Computed values

DFT (r2SCAN) run on BaNi2Ge2 [#12] finished: number of electrons in occupied 4p states per Ge atom = 3.3, occupied Ge 4p band center relative to the Fermi level = -2.94 eV
r2SCAN+rVV10 run on TlSeO2F [P21/m] finished: number of electrons in occupied 2p states per O atom = 4.8, oxygen 2p band centre (filled states only, valence band top at zero) = -2.84 eV, number of electrons in occupied 2p states per F atom = 5.5, fluorine 2p band centre (filled states only, valence band top at zero) = -4.42 eV
r2SCAN+rVV10 run on C8H8Cl2Pt [#14] finished: number of electrons in occupied 5d states per Pt atom = 8.3, platinum 5d band centre (filled states only, valence band top at zero) = -2.68 eV, number of electrons in occupied 2p states per C atom = 3.1, number of electrons in occupied 1s states per H atom = 0.7, hydrogen 1s band centre (filled states only, valence band top at zero) = -5.77 eV, number of electrons in occupied 3p states per Cl atom = 5.5
DFT (r2SCAN) run on Ba3Rh3Sn [#63] finished: number of electrons in occupied 5p states per Ba atom = 6.0, occupied Ba 5p band center relative to the Fermi level = -13.68 eV, number of electrons in occupied 4d states per Rh atom = 8.7, occupied Rh 4d band center relative to the Fermi level = -1.82 eV, number of electrons in occupied 5s states per Sn atom = 1.6, occupied Sn 5s band center relative to the Fermi level = -7.63 eV